crystal, system, functional, remark, result
Si at the Σ27 (115)[1-10] symmetric tilt grain boundary of fcc Cu, solute coverage 1.0 atoms/nm², PBEsol, the same calculation in r2SCAN missed its lab check; may depend on the cell's size, "min. E_seg, E(most stable segregation site) − E(most stable site in bulk Cu) -0.13 eV"
N diffusion along the coincidence interface of Cu(111) with N-terminated TiN(111), "matched at 4:3 surface cells, rotated by 30°, TiN strained by -2.4% and -2.4%", PBEsol, the same calculation in r2SCAN missed its lab check; an idealized interface, E_seg relative to the most stable bulk Cu site (negative = bound) -0.05 eV
Hf diffusion along the coincidence interface of Cu(111) with bcc Ta(110), "14:10 interface supercell, azimuthal rotation 10.2°, misfit strain of 3.1% and -2.7% taken up by Ta", PBEsol, the same calculation in r2SCAN missed its lab check; an idealized interface, E_seg relative to the most stable bulk Cu site (negative = bound) -0.37 eV
In diffusion along the coincidence interface of Cu(111) with Ru(0001), "matched at 13:12 surface cells, rotated by 16.1°, Ru strained by -2.7% and -2.7%", RPBE, the same calculation in r2SCAN missed its lab check; an idealized interface, E_seg relative to the most stable bulk Cu site (negative = bound) -0.37 eV